DFT results

ZnBe3O4 (I-42m) | r2SCAN meta-GGA | G: 115 GPa | elastic modulus (E): 289 GPa
As16B2Be3Ga8GeSi2 (No. 81) | r2SCAN meta-GGA | G: 58 GPa | elastic modulus (E): 141 GPa
AlCu2GaS4 (No. 121) | DFT (PBEsol) | G: 36 GPa | elastic modulus (E): 96 GPa
B6Ti5 (No. 65) | r2SCAN meta-GGA | G: 218 GPa | elastic modulus (E): 495 GPa
C3Ga3Lu2Nb4 (No. 63) | r2SCAN meta-GGA | G: 86 GPa | elastic modulus (E): 215 GPa
Ge2Ni9Si (No. 123) | r2SCAN meta-GGA | G: 104 GPa | elastic modulus (E): 271 GPa
HfOS (No. 198) | r2SCAN+rVV10 | G: 66 GPa | elastic modulus (E): 173 GPa
B4MoNi2Ta3 (No. 38) | r2SCAN meta-GGA | G: 135 GPa | elastic modulus (E): 351 GPa
Pt2Si (P-62m) | r2SCAN meta-GGA | G: 32 GPa | elastic modulus (E): 92 GPa
Hf4Ga2N (P4/mmm) | r2SCAN meta-GGA | G: 69 GPa | elastic modulus (E): 177 GPa
Be4IrPt (No. 22) | r2SCAN meta-GGA | G: 99 GPa | elastic modulus (E): 256 GPa
AlC2Nb2Zr (No. 194) | r2SCAN meta-GGA | G: 136 GPa | elastic modulus (E): 330 GPa
B4Hf3In (No. 187) | r2SCAN meta-GGA | G: 142 GPa | elastic modulus (E): 338 GPa
L12 Co3V | DFT (PBEsol) | G: 171 GPa | elastic modulus (E): 427 GPa
O4SiV2 (No. 51) | r2SCAN meta-GGA | G: 97 GPa | elastic modulus (E): 248 GPa
NbW9 (No. 166) | r2SCAN meta-GGA | G: 149 GPa | elastic modulus (E): 384 GPa
MnN3Nb3 (No. 221) | r2SCAN meta-GGA | G: 148 GPa | elastic modulus (E): 373 GPa
C9CoKNi2ThY3 (No. 31) | r2SCAN meta-GGA | G: 45 GPa | elastic modulus (E): 117 GPa
zeta-phase C3Ta4 | r2SCAN meta-GGA | G: 189 GPa | elastic modulus (E): 469 GPa
O3Te (No. 163) | r2SCAN+rVV10 | G: 119 GPa | elastic modulus (E): 281 GPa
ReV2W2 (No. 139) | r2SCAN meta-GGA | G: 138 GPa | elastic modulus (E): 356 GPa
AuInNb6 (No. 123) | r2SCAN meta-GGA | G: 54 GPa | elastic modulus (E): 145 GPa
InO6SbSr2 (No. 14) | r2SCAN meta-GGA | G: 76 GPa | elastic modulus (E): 195 GPa
Cd2SnGeN4 (I-4) | r2SCAN meta-GGA | G: 60 GPa | elastic modulus (E): 159 GPa